DFT results

Compound, Space group, Theory, Result
CoNi2, P-3m1, MACE-MPA-0 (machine-learned potential), lowest optical phonon at the zone centre (negative if imaginary) 118.2 cm⁻¹
Ba3As2Sb, "P-62m, #189", HSE, volume 38 Å³/atom